Ba2PtSi [R3m] by HSE06 hybrid DFT => calculated energy gap 0.0 eV
CuRbS [P63/mmc, #194] by vdW-DF-cx => calculated energy gap 0.6 eV
SnPd2La2As [P-6m2, #187], at the lattice parameters of La2Pd2GeAs by vdW-DF-cx => calculated energy gap 0.0 eV
CdTl2F4 [I4/mmm, #139], at the lattice parameters of Tl2ZnF4 by HSEsol => calculated energy gap 4.3 eV
Mn4CdSe4Te [Cm, #8], at the lattice parameters of CdZn4Se4Te by r2SCAN meta-GGA => calculated energy gap 0.2 eV
AuAgBeGeO4 [I-4, #82] by HISS+SOC => calculated energy gap 1.7 eV
NbRh [P2/m], at 6 GPa by HSE06 hybrid DFT => calculated energy gap 0.0 eV; vs lab value: NbRh (phase not stated) at ambient pressure: band gap 0 eV (a metal, no gap)
Ca2NaKBr6 [R3, #146] by DD-PBE0+SOC => calculated energy gap 7.1 eV
PdCoAs [F-43m, #216], at the lattice parameters of RuPdAs by LDA (VWN) => calculated energy gap 0.0 eV
Ga2In3P2Sb3 [C2, #5] by GW (G0W0 from HSE06) => calculated energy gap 1.0 eV
Cd3MgS4 [R3m, #160], under biaxial strain of -4.5% in the (10-10) plane, other dimensions fixed by HSE06 hybrid DFT => calculated energy gap 2.6 eV
MgCdGe2BiAs3 [P1, #1] by r2SCAN meta-GGA => calculated energy gap 0.2 eV
Al4InP4As [R3m, #160], +2% uniaxial deformation along [1-100] by optB86b-vdW => calculated energy gap 1.2 eV
InKCs2Br4 [P2/m, #10], under 6 GPa by HSE06 hybrid DFT => calculated energy gap 3.1 eV
MgCdTe2 [P-4m2], -1.2% biaxial strain in the (001) plane by DFT-LDA => calculated energy gap 1.2 eV
AlYSc2N4 [P3m1, #156] by r2SCAN meta-GGA => calculated energy gap 2.2 eV